Computed values

rev-vdW-DF2//r2SCAN+rVV10 run on α-cristobalite SiO2(101) with a surface Cl concentration of 4.9 × 10¹⁴ atoms/cm², etch step (*O)2SiCl2 + Cl2(g) → (*O)SiCl3 + *OCl (Cl2 breaking the Si-O back bond; once the site has reacted with 1 HCl), A_cell = 1.63 nm² (remark: not checked against measurements) finished: adsorption energy before reaction (negative if bound) = -0.27 eV, reaction energy (from the separated reactants to the product) = 1.19 eV